Simulation summary

When the (010) surface of Ga5NPAs3 (space group Cm) (7.6-Å-thick slab) is calculated with HSE06, the electron affinity is 3.56 eV.
When a (110) film of HfTiCu (about 11 Å thick, with Au for the outermost Cu) is calculated with vdW-DF-cx, the work function is 3.72 eV.